Computed values

Crystal, Case, Method, Remark, C_Q (e²qQ/h) of ⁶⁷Zn [MHz]
InGaZnO4 in a low-density amorphous state at 5.53 g/cm³, "Zn atom (bonded to 4 O; 1.85 Å from the defect) at an O vacancy (charge 0; the missing O was bonded to 1 In, 1 Ga and 1 Zn; nearest metals Ga at 1.6 Å, In at 1.8 Å, Zn at 1.9 Å, Zn at 3.1 Å and Zn at 3.1 Å)", HSE06 on r2SCAN geometries, such values missed their lab check; a learned potential made the glass; includes a lasting rearrangement of the glass, -11.6